Computed values

hydroxylated m-HfO2(-111) slab with 2.3 singly coordinated and 2.3 bridge-bonded OH groups per nm² of surface, C atom (in C2H6GaO; bonded to 2 H, C and Ga) of the adsorbed product of the step O-GaEt2* + H2O → O-GaEt(OH)* + C2H6 (earlier: GaEt3 binds at O-H and loses Et as C2H6), at a coverage of 0.76/nm² by r2SCAN ΔSCF on r2SCAN+rVV10 geometries (remark: not checked against measurements; the product may have lower forms) => ΔBE(C 1s) relative to C bonded to 2 H, C and Ga in gaseous GaEt3 0.12 eV, C 1s CLS initial-state part vs C with 2 H, C and Ga neighbours in gaseous TEGa 0.92 eV, final-state (screening) part of the C 1s shift (relative to C bonded to 2 H, C and Ga in gaseous GaEt3) -0.80 eV
α-quartz SiO2 [P3221], Al on Si's site next to interstitial Na, in its lowest form at each charge by DD-r2SCAN (remark: not checked against measurements) => ε(+/0) − E_v 2.13 eV, pressure coefficient of the (+1/0) transition level relative to the valence band maximum 24 meV/GPa, rate of change with pressure of E_C − E_T for the (+1/0) level 105 meV/GPa
interstitial O near the interface of HfO2 on Si(001), 0.7 Å into the Si from interface 1, the upper (001) face of Si against HfO2, bonded to 2 Hf + 1 Si at charge 0, bonded to 3 Hf at charge -2, Fermi level at the VBM of Si, against O2 molecules by DFT-HSE06 (remark: one site in one model; includes a wider rearrangement of the stack; not converged with the cell's size; its depth differs with its charge; not checked against measurements) => formation energy (q = -2) -0.88 eV
magnesium oxide (MgO), Sc-vacancy pair (Sc_{Mg}–Vac_{Mg}), charge +1, spin 1, about C2v symmetry, nucleus: O with 5 Mg at 2.12 to 2.23 Å, with the most spin, mean of 2 alike by DD-PBE0 on HSE06 geometries (remark: HSE06, which gave the structure, may spread the hole too far) => a_iso(¹⁷O) -26.0 MHz, anisotropic ¹⁷O hyperfine coupling constant b (A∥ = a + 2b) -61.2 MHz, nuclear quadrupole coupling constant of ¹⁷O -15.6 MHz, Voronoi atomic spin population ρ 0.834 electrons
Bi diffusion along the coincidence interface of Cu(111) with N-terminated TiN(111), matched at 4:3 surface cells, rotated by 30°, TiN strained by -2.4% and -2.4% by DFT-PBEsol (remark: the same calculation in r2SCAN missed its lab check; an idealized interface) => relative energy of substitutional Bi, referenced to the most stable Bi state there 0.21 eV, relative stability of the Bi_Cu–V_Cu pair (energy above the most stable Bi state there) 0.00 eV
gaseous SbCl3(PMe3), name: trichloro(trimethylphosphine)antimony by binary-encounter-Bethe (BEB) theory on G0W0 levels//ωB97X-D3(BJ) (remark: not checked against measurements) => electron-impact total ionization cross section (TICS) at 10 eV 0.237 Å², electron-impact total ionization cross section (TICS) at 12 eV 1.62 Å², electron-impact total ionization cross section (TICS) at 15 eV 5.44 Å², electron-impact total ionization cross section (TICS) at 20 eV 12.3 Å², electron-impact total ionization cross section (TICS) at 30 eV 21.5 Å², electron-impact total ionization cross section (TICS) at 50 eV 28.1 Å²
amorphous indium-gallium oxide (1:5 In:Ga), O atom (bonded to 1 In and 3 Ga at 1.88 to 2.21 Å), melt-quench model no. 6, without defects by HSE06 on r2SCAN geometries (remark: such values missed their lab check; a learned potential made the glass) => ¹⁷O C_Q -2.38 MHz
polar orthorhombic (Pca21) ZrO2 with Ho on 6.25% of the cation sites and compensating vacancies on 1.56% of the O sites, stress-free, one quasi-random Zr30Ho2O63 cell, lowest unconstrained path found for polarization reversal in 32 formula units by HSE06 on r2SCAN+rVV10 geometries (remark: not checked against measurements) => polarisation switching barrier 27.8 meV per formula unit